DFT results

crystal, case, method, remark, lg(k∞/s⁻¹) at T = 200 °C, lg(k∞/s⁻¹) at T = 300 °C, lg(k∞/s⁻¹) at T = 400 °C
gas-phase reaction GeH3Ph → GeH2 + C6H6, -, transition-state theory on CCSD(T)//PBE0-D3(BJ), not checked against measurements, -13.1, -8.5, -5.2
gas-phase reaction Ti(NMe2)3(NEt2) → Ti(NHEt)(NMe2)3 + C2H4, -, transition-state theory on ωB97M(2)//PBE0-D3(BJ), not checked against measurements, -17.3, -12.0, -8.2
gas-phase reaction PH2(NEt2) → PH2(NHEt) + C2H4, -, transition-state theory on CCSD(T)//PBE0-D3(BJ), not checked against measurements, -18.3, -12.8, -8.8
gas-phase reaction GaMe2(StBu) → GaMe2(SH) + Me2C=CH2, -, transition-state theory on ωB97M(2)//PBE0-D3(BJ), not checked against measurements, -13.1, -8.2, -4.8
gas-phase reaction TaCl4(NiPr2) → TaCl4(NHiPr) + propene, -, transition-state theory on r2SCAN-D4//PBE0-D3(BJ), not checked against measurements, -6.8, -3.1, -0.5
the gas-phase reaction SiF3(NEtMe) → SiHF3 + MeN=CHMe, -, transition-state theory on PBE0-D3(BJ), not checked against measurements, -18.7, -13.1, -9.2
the gas-phase reaction InH2Et → InH + C2H6, -, transition-state theory on PBE0-D3(BJ), not checked against measurements, -11.3, -7.0, -3.9
gas-phase reaction SnMe3(NiPr2) → SnHMe3 + iPrN=CMe2, -, transition-state theory on ωB97M-V//PBE0-D3(BJ), not checked against measurements, -13.3, -8.7, -5.4
the gas-phase reaction SbH2(NEtMe) → SbH2(NHMe) + C2H4, -, transition-state theory on PBE0-D3(BJ), not checked against measurements, -14.7, -9.8, -6.4
gas-phase reaction TaCl4(NHEt) → TaHCl4 + HN=CHMe, -, transition-state theory on PBE0-D3(BJ), not checked against measurements; the saddle lies below the separated products, -4.8, -1.7, 0.5
the gas-phase reaction Al(NiPr2)3 → Al(NHiPr)(NiPr2)2 + propene, -, transition-state theory on ωB97M(2)//PBE0-D3(BJ), not checked against measurements, -17.3, -12.0, -8.3
gas-phase reaction B(NHMe)3 → BH(NHMe)2 + HN=CH2, -, transition-state theory on ωB97M(2)//PBE0-D3(BJ), not checked against measurements, -23.0, -16.7, -12.3
the gas-phase reaction Li(OiPr) → Li(OH) + propene, -, transition-state theory on ωB97M-V//PBE0-D3(BJ), not checked against measurements, -13.6, -8.9, -5.5
the gas-phase reaction SnCl3(NMe2) → SnHCl3 + MeN=CH2, -, transition-state theory on ωB97M-V//PBE0-D3(BJ), not checked against measurements, -14.2, -9.4, -6.0
gas-phase reaction TeHEt → Te + C2H6, -, transition-state theory on CCSD(T)//PBE0-D3(BJ), not checked against measurements; the products need a change of spin, -4.9, -1.8, 0.5
gas-phase reaction SnCl3(NiPr2) → SnCl3(NHiPr) + propene, -, transition-state theory on r2SCAN-D4//PBE0-D3(BJ), not checked against measurements, -12.7, -8.2, -5.0
gas-phase reaction GaH2(SH) → GaH + H2S, -, transition-state theory on ωB97M(2)//PBE0-D3(BJ), not checked against measurements, -13.4, -8.6, -5.2
gas-phase reaction B(iBu)Cl2 → BHCl2 + Me2C=CH2, -, transition-state theory on ωB97M(2)//PBE0-D3(BJ), not checked against measurements, -3.4, -0.6, 1.4
gas-phase reaction Si(NHtBu)(NMe2)3 → Si(NH2)(NMe2)3 + Me2C=CH2, -, transition-state theory on CCSD(T)//PBE0-D3(BJ), not checked against measurements, -19.6, -13.8, -9.8
gas-phase reaction SeH(OiPr) → Se + iPrOH, -, transition-state theory on PBE0-D3(BJ), not checked against measurements; the products need a change of spin, -4.9, -1.7, 0.5
gas-phase reaction GaMe2(nBu) → GaHMe2 + C4H8, C4H8: 1-butene, transition-state theory on ωB97M(2)//PBE0-D3(BJ), not checked against measurements, -2.6, 0.2, 2.2
gas-phase reaction Al(NEt2)3 → AlH(NEt2)2 + EtN=CHMe, -, transition-state theory on r2SCAN-D4//PBE0-D3(BJ), not checked against measurements; the saddle lies below the separated products, -2.5, 0.2, 2.2
gas-phase reaction WO2(OtBu)2 → WO2(OH)(OtBu) + Me2C=CH2, -, transition-state theory on r2SCAN-D4//ωB97M-V, not checked against measurements, -3.8, -0.7, 1.5
gas-phase reaction Si(iPr)F3 → SiHF3 + propene, -, transition-state theory on CCSD(T)//PBE0-D3(BJ), not checked against measurements, -26.7, -19.8, -14.9
gas-phase reaction P(vinyl)3 → PH(vinyl)2 + C2H2, -, transition-state theory on ωB97M-V//PBE0-D3(BJ), not checked against measurements, -19.6, -13.8, -9.8
gas-phase reaction GeMe3(nBu) → GeHMe3 + C4H8, C4H8: 1-butene, transition-state theory on ωB97M-V//PBE0-D3(BJ), not checked against measurements, -28.4, -21.0, -15.8
gas-phase reaction ZrCl3(NHtBu) → ZrCl3(NH2) + Me2C=CH2, -, transition-state theory on ωB97M-V//PBE0-D3(BJ), not checked against measurements, -14.3, -9.2, -5.7
gas-phase reaction B(NEt2)3 → BH(NEt2)2 + EtN=CHMe, -, transition-state theory on ωB97M(2)//PBE0-D3(BJ), not checked against measurements, -17.3, -11.8, -7.8
the gas-phase reaction ZrCl3(StBu) → ZrCl3(SH) + Me2C=CH2, -, transition-state theory on ωB97M-V//PBE0-D3(BJ), not checked against measurements, -3.4, -0.3, 1.9
the gas-phase reaction GeMe3(OEt) → GeMe3(OH) + C2H4, -, transition-state theory on ωB97M-V//PBE0-D3(BJ), not checked against measurements, -15.7, -10.5, -6.9
gas-phase reaction Ta(NtBu)(NMe2)3 → Ta(NtBu)H(NMe2)2 + MeN=CH2, -, transition-state theory on CCSD(T)//PBE0-D3(BJ), not checked against measurements; the saddle lies below the separated products, -7.4, -3.8, -1.3
the gas-phase reaction Hf(MeCp)(OtBu)3 → Hf(MeCp)(OH)(OtBu)2 + Me2C=CH2, -, transition-state theory on PBE0-D3(BJ), not checked against measurements, -14.2, -9.4, -6.0